Relaxed structures from a DFT study of CH3CH2OH adsorbed on Ir(111) precovered with 1.9 (MeCp) per nm²

They can include metastable forms and reference structures, such as a clean host or a free molecule. Learned potentials proposed many of the starting structures, and made any amorphous part.

A slab (C20H27Ir150O), relaxed in rev-vdW-DF2 with the first 100 atoms held:
198
Lattice="13.643 0 0 -6.8215 11.8152 0 0 0 27.5" pbc="T T F"
Ir 1.364 0.788 6
Ir 4.093 0.788 6
Ir 6.821 0.788 6
Ir 9.55 0.788 6
Ir 12.279 0.788 6
Ir 0 3.151 6
Ir 2.729 3.151 6
Ir 5.457 3.151 6
Ir 8.186 3.151 6
Ir 10.914 3.151 6
Ir -1.364 5.514 6
Ir 1.364 5.514 6
Ir 4.093 5.514 6
Ir 6.822 5.514 6
Ir 9.55 5.514 6
Ir -2.729 7.877 6
Ir 0 7.877 6
Ir 2.729 7.877 6
Ir 5.457 7.877 6
Ir 8.186 7.877 6
Ir -4.093 10.24 6
Ir -1.364 10.24 6
Ir 1.364 10.24 6
Ir 4.093 10.24 6
Ir 6.822 10.24 6
Ir 0 0 8.228
Ir 2.729 0 8.228
Ir 5.457 0 8.228
Ir 8.186 0 8.228
Ir 10.914 0 8.228
Ir -1.364 2.363 8.228
Ir 1.364 2.363 8.228
Ir 4.093 2.363 8.228
Ir 6.822 2.363 8.228
Ir 9.55 2.363 8.228
Ir -2.729 4.726 8.228
Ir 0 4.726 8.228
Ir 2.729 4.726 8.228
Ir 5.457 4.726 8.228
Ir 8.186 4.726 8.228
Ir -4.093 7.089 8.228
Ir -1.364 7.089 8.228
Ir 1.364 7.089 8.228
Ir 4.093 7.089 8.228
Ir 6.821 7.089 8.228
Ir -5.457 9.452 8.228
Ir -2.729 9.452 8.228
Ir 0 9.452 8.228
Ir 2.729 9.452 8.228
Ir 5.457 9.452 8.228
Ir 0 1.575 10.456
Ir 2.729 1.575 10.456
Ir 5.457 1.575 10.456
Ir 8.186 1.575 10.456
Ir 10.914 1.575 10.456
Ir -1.364 3.938 10.456
Ir 1.364 3.938 10.456
Ir 4.093 3.938 10.456
Ir 6.822 3.938 10.456
Ir 9.55 3.938 10.456
Ir -2.729 6.301 10.456
Ir 0 6.301 10.456
Ir 2.729 6.301 10.456
Ir 5.457 6.301 10.456
Ir 8.186 6.301 10.456
Ir -4.093 8.665 10.456
Ir -1.364 8.665 10.456
Ir 1.364 8.665 10.456
Ir 4.093 8.665 10.456
Ir 6.821 8.665 10.456
Ir -5.457 11.027 10.456
Ir -2.729 11.027 10.456
Ir 0 11.027 10.456
Ir 2.729 11.027 10.456
Ir 5.457 11.027 10.456
Ir 1.364 0.788 12.684
Ir 4.093 0.788 12.684
Ir 6.821 0.788 12.684
Ir 9.55 0.788 12.684
Ir 12.279 0.788 12.684
Ir 0 3.151 12.684
Ir 2.729 3.151 12.684
Ir 5.457 3.151 12.684
Ir 8.186 3.151 12.684
Ir 10.914 3.151 12.684
Ir -1.364 5.514 12.684
Ir 1.364 5.514 12.684
Ir 4.093 5.514 12.684
Ir 6.822 5.514 12.684
Ir 9.55 5.514 12.684
Ir -2.729 7.877 12.684
Ir 0 7.877 12.684
Ir 2.729 7.877 12.684
Ir 5.457 7.877 12.684
Ir 8.186 7.877 12.684
Ir -4.093 10.24 12.684
Ir -1.364 10.24 12.684
Ir 1.364 10.24 12.684
Ir 4.093 10.24 12.684
Ir 6.822 10.24 12.684
Ir 2.723 0.004 14.895
Ir 5.458 0.022 14.91
Ir 8.187 0.014 14.908
Ir 13.638 0.002 14.91
Ir -1.346 2.35 14.908
Ir 9.539 2.345 14.914
Ir 1.349 2.363 14.919
Ir 4.101 2.35 14.92
Ir 6.824 2.359 14.911
Ir -2.726 4.725 14.901
Ir 0.009 4.727 14.897
Ir 2.735 4.74 14.917
Ir 5.457 4.718 14.897
Ir 8.182 4.717 14.896
Ir -4.088 7.085 14.901
Ir -1.359 7.082 14.91
Ir 1.367 7.091 14.906
Ir 4.073 7.078 14.912
Ir 6.816 7.09 14.885
Ir 2.719 9.443 14.908
Ir -5.462 9.463 14.892
Ir -2.725 9.456 14.887
Ir 0.019 9.453 14.916
Ir 5.449 9.468 14.919
Ir 4.106 11.808 14.91
Ir 6.824 8.623 17.049
Ir -1.398 8.693 17.048
Ir 0 11.011 17.049
Ir 2.738 1.579 17.057
Ir 10.899 1.586 17.05
Ir -1.367 3.948 17.061
Ir 1.363 3.927 17.063
Ir 4.083 3.947 17.057
Ir 6.831 3.97 17.137
Ir 9.58 3.952 17.053
Ir -2.741 6.315 17.107
Ir -0.019 6.29 17.123
Ir 5.477 6.298 17.06
Ir 8.175 6.315 17.074
Ir -4.089 8.669 17.067
Ir 4.106 8.671 17.054
Ir -5.434 11.008 17.134
Ir -2.745 11.012 17.061
Ir 2.728 11.028 17.062
Ir 0 1.605 17.307
Ir 5.423 1.567 17.299
Ir 8.204 1.569 17.291
Ir 2.75 6.283 17.305
Ir 1.358 8.686 17.279
Ir 5.443 11.013 17.286
C 6.841 3.414 19.187
C 0.43 6.575 19.181
C -5.912 11.269 19.184
C 0.728 0.934 19.279
C 7.532 1.122 19.327
C 5.641 2.529 19.276
C 8.007 2.478 19.276
H 10.657 5.053 19.295
C 1.798 5.99 19.282
C 0.641 8.052 19.265
C 2.051 8.333 19.326
C 6.346 10.71 19.27
C 5.395 11.788 19.33
C 6.033 1.144 19.365
C -0.672 1.269 19.373
C 2.792 7.03 19.371
O -2.791 5.975 19.588
H 1.514 1.577 19.683
H 8.964 2.8 19.691
H 4.693 2.898 19.676
H 1.96 4.986 19.682
H 8.81 6.421 19.675
H -0.131 8.713 19.664
H 6.162 9.711 19.668
H 8.085 0.296 19.78
H 6.859 4.311 19.821
H -0.375 6.142 19.787
H -3.518 8.534 19.79
H 2.478 9.229 19.781
H -5.138 10.808 19.811
H -1.309 10.91 19.85
H 4.406 11.708 19.787
H 11.418 2.677 19.902
H 4.818 7.628 19.861
H 4.193 0.263 20.075
H -0.572 3.314 20.068
H 4.487 5.897 20.082
C 5.279 0.121 20.173
C -1.196 2.417 20.193
C 4.054 6.903 20.182
C 9.712 6.486 20.319
C -3.648 7.921 20.699
H 5.552 0.222 21.24
H 9.558 5.852 21.211
H 3.825 7.085 21.248
H -1.198 2.134 21.262
H -2.734 7.997 21.307
H -4.491 8.331 21.277

A slab (C20H27Ir150O), relaxed in rev-vdW-DF2 with the first 100 atoms held:
198
Lattice="13.643 0 0 -6.8215 11.8152 0 0 0 27.5" pbc="T T F"
Ir 1.364 0.788 6
Ir 4.093 0.788 6
Ir 6.821 0.788 6
Ir 9.55 0.788 6
Ir 12.279 0.788 6
Ir 0 3.151 6
Ir 2.729 3.151 6
Ir 5.457 3.151 6
Ir 8.186 3.151 6
Ir 10.914 3.151 6
Ir -1.364 5.514 6
Ir 1.364 5.514 6
Ir 4.093 5.514 6
Ir 6.822 5.514 6
Ir 9.55 5.514 6
Ir -2.729 7.877 6
Ir 0 7.877 6
Ir 2.729 7.877 6
Ir 5.457 7.877 6
Ir 8.186 7.877 6
Ir -4.093 10.24 6
Ir -1.364 10.24 6
Ir 1.364 10.24 6
Ir 4.093 10.24 6
Ir 6.822 10.24 6
Ir 0 0 8.228
Ir 2.729 0 8.228
Ir 5.457 0 8.228
Ir 8.186 0 8.228
Ir 10.914 0 8.228
Ir -1.364 2.363 8.228
Ir 1.364 2.363 8.228
Ir 4.093 2.363 8.228
Ir 6.822 2.363 8.228
Ir 9.55 2.363 8.228
Ir -2.729 4.726 8.228
Ir 0 4.726 8.228
Ir 2.729 4.726 8.228
Ir 5.457 4.726 8.228
Ir 8.186 4.726 8.228
Ir -4.093 7.089 8.228
Ir -1.364 7.089 8.228
Ir 1.364 7.089 8.228
Ir 4.093 7.089 8.228
Ir 6.821 7.089 8.228
Ir -5.457 9.452 8.228
Ir -2.729 9.452 8.228
Ir 0 9.452 8.228
Ir 2.729 9.452 8.228
Ir 5.457 9.452 8.228
Ir 0 1.575 10.456
Ir 2.729 1.575 10.456
Ir 5.457 1.575 10.456
Ir 8.186 1.575 10.456
Ir 10.914 1.575 10.456
Ir -1.364 3.938 10.456
Ir 1.364 3.938 10.456
Ir 4.093 3.938 10.456
Ir 6.822 3.938 10.456
Ir 9.55 3.938 10.456
Ir -2.729 6.301 10.456
Ir 0 6.301 10.456
Ir 2.729 6.301 10.456
Ir 5.457 6.301 10.456
Ir 8.186 6.301 10.456
Ir -4.093 8.665 10.456
Ir -1.364 8.665 10.456
Ir 1.364 8.665 10.456
Ir 4.093 8.665 10.456
Ir 6.821 8.665 10.456
Ir -5.457 11.027 10.456
Ir -2.729 11.027 10.456
Ir 0 11.027 10.456
Ir 2.729 11.027 10.456
Ir 5.457 11.027 10.456
Ir 1.364 0.788 12.684
Ir 4.093 0.788 12.684
Ir 6.821 0.788 12.684
Ir 9.55 0.788 12.684
Ir 12.279 0.788 12.684
Ir 0 3.151 12.684
Ir 2.729 3.151 12.684
Ir 5.457 3.151 12.684
Ir 8.186 3.151 12.684
Ir 10.914 3.151 12.684
Ir -1.364 5.514 12.684
Ir 1.364 5.514 12.684
Ir 4.093 5.514 12.684
Ir 6.822 5.514 12.684
Ir 9.55 5.514 12.684
Ir -2.729 7.877 12.684
Ir 0 7.877 12.684
Ir 2.729 7.877 12.684
Ir 5.457 7.877 12.684
Ir 8.186 7.877 12.684
Ir -4.093 10.24 12.684
Ir -1.364 10.24 12.684
Ir 1.364 10.24 12.684
Ir 4.093 10.24 12.684
Ir 6.822 10.24 12.684
Ir 5.456 0.003 14.914
Ir 6.797 2.349 14.908
Ir -1.348 2.352 14.89
Ir 1.362 2.365 14.927
Ir 4.098 2.367 14.932
Ir 9.549 2.354 14.89
Ir -2.721 4.726 14.899
Ir 0.024 4.708 14.909
Ir 2.725 4.725 14.912
Ir 5.445 4.714 14.899
Ir 8.183 4.721 14.887
Ir -4.088 7.09 14.905
Ir -1.366 7.087 14.91
Ir 1.38 7.076 14.904
Ir 4.079 7.08 14.913
Ir 6.815 7.095 14.892
Ir -5.456 9.481 14.905
Ir -2.729 9.468 14.896
Ir 0.002 9.469 14.908
Ir 2.732 9.451 14.877
Ir 5.462 9.472 14.907
Ir -6.819 11.813 14.913
Ir -4.096 11.809 14.93
Ir 1.343 11.808 14.911
Ir 4.107 11.805 14.916
Ir 2.73 1.577 17.032
Ir 8.216 1.604 17.045
Ir -0.026 6.312 17.039
Ir 6.83 8.627 17.046
Ir -0.028 1.588 17.134
Ir 10.883 1.599 17.05
Ir -1.385 3.931 17.061
Ir 9.543 3.933 17.08
Ir 4.115 3.961 17.136
Ir 6.841 3.964 17.07
Ir -2.733 6.313 17.116
Ir 5.493 6.318 17.054
Ir 8.177 6.296 17.075
Ir -1.358 8.635 17.05
Ir -4.091 8.652 17.065
Ir 1.378 8.678 17.059
Ir 4.074 8.674 17.066
Ir -2.729 11.003 17.134
Ir 2.729 11.006 17.06
Ir 5.475 1.591 17.275
Ir 1.342 3.951 17.28
Ir 2.73 6.353 17.304
Ir -5.459 11.007 17.283
Ir 0.039 11.001 17.309
Ir 5.408 11.011 17.303
C -0.031 1.028 19.185
C 3.62 4.245 19.186
C -2.245 11.293 19.185
C 1.151 0.111 19.265
C 12.427 0.123 19.282
C 4.787 0.959 19.26
C 6.196 1.244 19.315
C 2.237 3.675 19.264
C 1.275 4.745 19.317
H -2.873 4.99 19.299
C 3.423 5.723 19.284
C 7.52 10.562 19.32
C -0.872 10.713 19.285
C 2.02 6.044 19.367
C 6.024 10.562 19.369
C 0.117 11.759 19.368
O -2.68 5.935 19.514
H 2.101 0.438 19.687
H 11.477 0.479 19.687
H 4.032 1.622 19.682
H 2.048 2.688 19.686
H 4.203 6.37 19.692
H -0.709 9.712 19.694
H -0.037 1.917 19.829
H 6.622 2.145 19.761
H 4.394 3.808 19.831
H 0.283 4.66 19.766
H 8.935 6.381 19.782
H -3.382 8.488 19.757
H -5.556 9.746 19.77
H -3.013 10.854 19.835
H 8.943 0.593 19.862
H 0.429 7.423 19.868
H 5.598 8.499 19.862
H 2.072 8.099 20.032
H 4.21 9.604 20.047
H 1.844 10.657 20.052
C 1.464 7.193 20.165
C 5.299 9.513 20.169
C 1.386 11.649 20.17
C 9.889 6.453 20.341
C -3.43 7.888 20.683
H 9.821 5.825 21.245
H 1.464 6.924 21.238
H -2.46 7.963 21.197
H 5.543 9.638 21.241
H 1.155 11.804 21.241
H -4.208 8.307 21.339

A slab (C20H27Ir150O), relaxed in rev-vdW-DF2 with the first 100 atoms held:
198
Lattice="13.643 0 0 -6.8215 11.8152 0 0 0 27.5" pbc="T T F"
Ir 1.364 0.788 6
Ir 4.093 0.788 6
Ir 6.821 0.788 6
Ir 9.55 0.788 6
Ir 12.279 0.788 6
Ir 0 3.151 6
Ir 2.729 3.151 6
Ir 5.457 3.151 6
Ir 8.186 3.151 6
Ir 10.914 3.151 6
Ir -1.364 5.514 6
Ir 1.364 5.514 6
Ir 4.093 5.514 6
Ir 6.822 5.514 6
Ir 9.55 5.514 6
Ir -2.729 7.877 6
Ir 0 7.877 6
Ir 2.729 7.877 6
Ir 5.457 7.877 6
Ir 8.186 7.877 6
Ir -4.093 10.24 6
Ir -1.364 10.24 6
Ir 1.364 10.24 6
Ir 4.093 10.24 6
Ir 6.822 10.24 6
Ir 0 0 8.228
Ir 2.729 0 8.228
Ir 5.457 0 8.228
Ir 8.186 0 8.228
Ir 10.914 0 8.228
Ir -1.364 2.363 8.228
Ir 1.364 2.363 8.228
Ir 4.093 2.363 8.228
Ir 6.822 2.363 8.228
Ir 9.55 2.363 8.228
Ir -2.729 4.726 8.228
Ir 0 4.726 8.228
Ir 2.729 4.726 8.228
Ir 5.457 4.726 8.228
Ir 8.186 4.726 8.228
Ir -4.093 7.089 8.228
Ir -1.364 7.089 8.228
Ir 1.364 7.089 8.228
Ir 4.093 7.089 8.228
Ir 6.821 7.089 8.228
Ir -5.457 9.452 8.228
Ir -2.729 9.452 8.228
Ir 0 9.452 8.228
Ir 2.729 9.452 8.228
Ir 5.457 9.452 8.228
Ir 0 1.575 10.456
Ir 2.729 1.575 10.456
Ir 5.457 1.575 10.456
Ir 8.186 1.575 10.456
Ir 10.914 1.575 10.456
Ir -1.364 3.938 10.456
Ir 1.364 3.938 10.456
Ir 4.093 3.938 10.456
Ir 6.822 3.938 10.456
Ir 9.55 3.938 10.456
Ir -2.729 6.301 10.456
Ir 0 6.301 10.456
Ir 2.729 6.301 10.456
Ir 5.457 6.301 10.456
Ir 8.186 6.301 10.456
Ir -4.093 8.665 10.456
Ir -1.364 8.665 10.456
Ir 1.364 8.665 10.456
Ir 4.093 8.665 10.456
Ir 6.821 8.665 10.456
Ir -5.457 11.027 10.456
Ir -2.729 11.027 10.456
Ir 0 11.027 10.456
Ir 2.729 11.027 10.456
Ir 5.457 11.027 10.456
Ir 1.364 0.788 12.684
Ir 4.093 0.788 12.684
Ir 6.821 0.788 12.684
Ir 9.55 0.788 12.684
Ir 12.279 0.788 12.684
Ir 0 3.151 12.684
Ir 2.729 3.151 12.684
Ir 5.457 3.151 12.684
Ir 8.186 3.151 12.684
Ir 10.914 3.151 12.684
Ir -1.364 5.514 12.684
Ir 1.364 5.514 12.684
Ir 4.093 5.514 12.684
Ir 6.822 5.514 12.684
Ir 9.55 5.514 12.684
Ir -2.729 7.877 12.684
Ir 0 7.877 12.684
Ir 2.729 7.877 12.684
Ir 5.457 7.877 12.684
Ir 8.186 7.877 12.684
Ir -4.093 10.24 12.684
Ir -1.364 10.24 12.684
Ir 1.364 10.24 12.684
Ir 4.093 10.24 12.684
Ir 6.822 10.24 12.684
Ir 2.723 0.002 14.893
Ir 5.457 0.021 14.907
Ir 8.187 0.016 14.908
Ir 13.639 0.001 14.911
Ir 9.541 2.349 14.917
Ir -1.343 2.352 14.916
Ir 1.35 2.363 14.92
Ir 4.101 2.35 14.921
Ir 6.822 2.358 14.913
Ir -2.725 4.721 14.894
Ir 0.009 4.738 14.904
Ir 2.729 4.744 14.917
Ir 5.456 4.718 14.898
Ir 8.179 4.717 14.896
Ir -1.348 7.075 14.906
Ir 1.365 7.084 14.911
Ir 4.079 7.074 14.917
Ir 6.818 7.088 14.893
Ir 9.548 7.088 14.889
Ir 2.73 9.448 14.9
Ir -5.462 9.46 14.898
Ir -2.727 9.454 14.89
Ir 0.005 9.45 14.903
Ir 5.449 9.465 14.918
Ir 4.108 11.808 14.908
Ir 10.901 1.585 17.05
Ir -1.404 8.68 17.048
Ir -0.005 11.003 17.045
Ir 2.736 1.583 17.058
Ir 1.357 3.925 17.057
Ir 4.085 3.946 17.051
Ir -1.38 3.95 17.066
Ir 6.821 3.965 17.138
Ir 9.581 3.956 17.053
Ir -2.747 6.296 17.074
Ir 5.47 6.298 17.073
Ir 8.184 6.313 17.082
Ir 6.828 8.622 17.053
Ir -4.09 8.655 17.072
Ir 1.362 8.698 17.126
Ir 4.106 8.665 17.063
Ir -5.433 11.007 17.132
Ir -2.741 11.006 17.063
Ir 2.729 11.019 17.062
Ir 0.001 1.598 17.318
Ir 5.426 1.561 17.299
Ir 8.209 1.571 17.274
Ir -0.029 6.302 17.274
Ir 2.748 6.293 17.313
Ir 5.44 11.007 17.274
C 6.821 3.405 19.188
C 1.342 8.176 19.178
C -5.915 11.247 19.183
C 0.711 0.909 19.291
C 7.586 1.141 19.321
C 5.649 2.484 19.283
C 8.017 2.511 19.273
C 0.596 5.907 19.33
C 0.155 7.272 19.261
C 2.522 7.267 19.284
C 6.348 10.676 19.261
C 5.388 11.744 19.325
C 6.087 1.115 19.366
C -0.691 1.229 19.384
H 10.474 5.204 19.404
C 2.094 5.895 19.382
H -0.807 7.613 19.649
H 6.169 9.669 19.644
H 1.489 1.552 19.709
H 4.698 2.815 19.703
H 8.963 2.882 19.67
H 3.474 7.616 19.691
H 8.167 0.333 19.772
H 6.817 4.304 19.818
H 0.011 5.115 19.798
H 8.478 6.127 19.793
H 1.337 9.078 19.804
H -5.138 10.785 19.805
H 4.399 11.65 19.779
H 11.411 2.685 19.884
H 2.555 3.841 19.886
H -1.163 10.859 19.855
H -3.37 7.836 19.974
H 4.281 0.15 20.057
H 3.9 4.99 20.134
C 5.372 0.06 20.167
C -1.236 2.357 20.214
H -0.569 3.228 20.183
C 2.81 4.863 20.208
O 10.205 5.088 20.348
C 9.206 6.07 20.634
C -3.85 7.45 20.89
H 5.628 0.181 21.236
H -4.644 8.159 21.176
H 12.324 2.028 21.266
H 2.516 4.975 21.268
H 8.665 5.704 21.522
H -3.104 7.411 21.697

A slab (C20H27Ir150O), relaxed in rev-vdW-DF2 with the first 100 atoms held:
198
Lattice="13.643 0 0 -6.8215 11.8152 0 0 0 27.5" pbc="T T F"
Ir 1.364 0.788 6
Ir 4.093 0.788 6
Ir 6.821 0.788 6
Ir 9.55 0.788 6
Ir 12.279 0.788 6
Ir 0 3.151 6
Ir 2.729 3.151 6
Ir 5.457 3.151 6
Ir 8.186 3.151 6
Ir 10.914 3.151 6
Ir -1.364 5.514 6
Ir 1.364 5.514 6
Ir 4.093 5.514 6
Ir 6.822 5.514 6
Ir 9.55 5.514 6
Ir -2.729 7.877 6
Ir 0 7.877 6
Ir 2.729 7.877 6
Ir 5.457 7.877 6
Ir 8.186 7.877 6
Ir -4.093 10.24 6
Ir -1.364 10.24 6
Ir 1.364 10.24 6
Ir 4.093 10.24 6
Ir 6.822 10.24 6
Ir 0 0 8.228
Ir 2.729 0 8.228
Ir 5.457 0 8.228
Ir 8.186 0 8.228
Ir 10.914 0 8.228
Ir -1.364 2.363 8.228
Ir 1.364 2.363 8.228
Ir 4.093 2.363 8.228
Ir 6.822 2.363 8.228
Ir 9.55 2.363 8.228
Ir -2.729 4.726 8.228
Ir 0 4.726 8.228
Ir 2.729 4.726 8.228
Ir 5.457 4.726 8.228
Ir 8.186 4.726 8.228
Ir -4.093 7.089 8.228
Ir -1.364 7.089 8.228
Ir 1.364 7.089 8.228
Ir 4.093 7.089 8.228
Ir 6.821 7.089 8.228
Ir -5.457 9.452 8.228
Ir -2.729 9.452 8.228
Ir 0 9.452 8.228
Ir 2.729 9.452 8.228
Ir 5.457 9.452 8.228
Ir 0 1.575 10.456
Ir 2.729 1.575 10.456
Ir 5.457 1.575 10.456
Ir 8.186 1.575 10.456
Ir 10.914 1.575 10.456
Ir -1.364 3.938 10.456
Ir 1.364 3.938 10.456
Ir 4.093 3.938 10.456
Ir 6.822 3.938 10.456
Ir 9.55 3.938 10.456
Ir -2.729 6.301 10.456
Ir 0 6.301 10.456
Ir 2.729 6.301 10.456
Ir 5.457 6.301 10.456
Ir 8.186 6.301 10.456
Ir -4.093 8.665 10.456
Ir -1.364 8.665 10.456
Ir 1.364 8.665 10.456
Ir 4.093 8.665 10.456
Ir 6.821 8.665 10.456
Ir -5.457 11.027 10.456
Ir -2.729 11.027 10.456
Ir 0 11.027 10.456
Ir 2.729 11.027 10.456
Ir 5.457 11.027 10.456
Ir 1.364 0.788 12.684
Ir 4.093 0.788 12.684
Ir 6.821 0.788 12.684
Ir 9.55 0.788 12.684
Ir 12.279 0.788 12.684
Ir 0 3.151 12.684
Ir 2.729 3.151 12.684
Ir 5.457 3.151 12.684
Ir 8.186 3.151 12.684
Ir 10.914 3.151 12.684
Ir -1.364 5.514 12.684
Ir 1.364 5.514 12.684
Ir 4.093 5.514 12.684
Ir 6.822 5.514 12.684
Ir 9.55 5.514 12.684
Ir -2.729 7.877 12.684
Ir 0 7.877 12.684
Ir 2.729 7.877 12.684
Ir 5.457 7.877 12.684
Ir 8.186 7.877 12.684
Ir -4.093 10.24 12.684
Ir -1.364 10.24 12.684
Ir 1.364 10.24 12.684
Ir 4.093 10.24 12.684
Ir 6.822 10.24 12.684
Ir -0.001 -0.001 14.913
Ir 8.186 0 14.912
Ir -1.352 2.349 14.913
Ir 1.346 2.35 14.904
Ir 4.091 2.365 14.901
Ir 6.84 2.351 14.904
Ir 9.54 2.35 14.911
Ir -2.728 4.724 14.904
Ir 0.006 4.722 14.885
Ir 2.732 4.745 14.902
Ir 8.184 4.721 14.884
Ir 5.457 4.75 14.906
Ir -4.09 7.086 14.906
Ir -1.367 7.087 14.906
Ir 1.379 7.084 14.914
Ir 4.092 7.09 14.912
Ir 6.803 7.084 14.912
Ir -5.462 9.469 14.913
Ir -2.726 9.457 14.881
Ir 0.006 9.468 14.911
Ir 2.735 9.456 14.917
Ir 5.453 9.454 14.917
Ir -4.113 11.807 14.902
Ir -1.342 11.804 14.906
Ir 4.093 11.808 14.92
Ir 2.761 1.59 17.043
Ir 5.428 1.597 17.041
Ir 10.918 1.617 17.04
Ir 4.089 3.903 17.044
Ir 1.325 8.646 17.039
Ir 6.858 8.639 17.042
Ir 6.842 3.949 17.059
Ir -1.357 3.956 17.075
Ir 1.344 3.952 17.064
Ir 9.544 3.956 17.077
Ir -2.731 6.319 17.13
Ir -0.015 6.287 17.069
Ir 8.194 6.287 17.068
Ir -4.076 8.667 17.065
Ir -1.382 8.663 17.072
Ir 4.092 8.666 17.128
Ir -2.732 11.008 17.057
Ir 2.729 11.026 17.128
Ir 5.454 11.027 17.128
Ir -0.003 1.615 17.305
Ir 8.185 1.609 17.283
Ir 2.696 6.288 17.279
Ir 5.488 6.281 17.311
Ir -5.431 11.013 17.286
Ir -0.036 11.01 17.303
C 4.074 8.119 19.18
C 2.259 11.311 19.179
C 5.933 11.291 19.18
C 8.877 0.977 19.267
C 12.948 0.956 19.28
C 7.469 1.266 19.319
C 3.342 5.84 19.319
C 2.891 7.205 19.265
C 5.26 7.213 19.283
C 0.883 10.734 19.278
C 7.315 10.722 19.267
C -5.37 11.793 19.322
C 0.708 1.278 19.366
H -2.709 5.078 19.361
C 4.839 5.836 19.367
C -0.102 11.784 19.363
O -2.687 6.052 19.514
H 9.643 1.639 19.673
H 12.175 1.604 19.699
H 8.882 6.263 19.686
H 1.932 7.536 19.668
H 6.207 7.561 19.704
H 0.709 9.739 19.694
H 7.502 9.726 19.671
H 7.049 2.165 19.775
H 2.769 5.029 19.771
H -3.699 8.518 19.752
H 4.066 9.004 19.829
H 5.169 10.843 19.829
H 3.029 10.876 19.828
H -4.382 11.704 19.779
H 4.723 0.629 19.872
H 2.286 2.666 19.873
H 5.243 3.775 19.88
H 0.639 3.328 20.048
H 6.646 4.862 20.047
H -1.834 10.688 20.047
C 1.254 2.425 20.173
C 5.556 4.788 20.176
C -1.368 11.676 20.171
C 9.794 6.437 20.294
C -3.714 7.895 20.664
H 5.691 0.007 21.242
H 1.261 2.148 21.244
H 5.316 4.926 21.247
H 9.754 5.792 21.188
H -2.785 8.076 21.224
H -4.568 8.205 21.286
